DFT results

HSE06 run on monoclinic HfO₂ (P2₁/c), tungsten-on-hafnium substitution (WHf), charge 0, spin 1, about C1 symmetry, nucleus: Hf with 7 O at 2.04 to 2.25 Å, 3.4 Å from the atom with the most spin (remark: hardly checked against measurements for such a metal; the isotropic part lacks core polarization) finished: Hf-177 isotropic HFCC = 6.03 MHz, ¹⁷⁷Hf dipolar HFC A_dip (A∥ = A_iso + 2A_dip) = 0.23 MHz